First-principles data

Nb₃O₆Sc [P6₃22]
functional: r²SCAN
remark: without LO-TO splitting
highest zone-center phonon: 708 cm-1

SbTe₆Y₃ [C2/m]
functional: r2SCAN+rVV10
remark: without LO-TO splitting
highest zone-center phonon: 185 cm-1

Gd₃NbO₇ [Ama2]
functional: r²SCAN
remark: without LO-TO splitting
highest zone-center phonon: 837 cm-1

As₂Be₂Mg [P3̄m1]
functional: HSEsol
remark: without LO-TO splitting
highest zone-center phonon: 491 cm-1